Calculated properties

GW (G0W0@PBE) run on CNNaO in R3m, under biaxial strain of -2.4% in the (0001) plane finished: computed minimum direct band gap = 7.863 eV